Simulation summary

DFT-PBEsol run on NbSn2PtTe7Se (Pm), under uniaxial strain of -0.75% in the [001] direction finished: density of states within about 0.4 eV of the Fermi level = 0.555 states/eV per atom, energy relative to the unstrained cell = 0.330 meV/atom, uniaxial stress, positive in tension = -0.462 GPa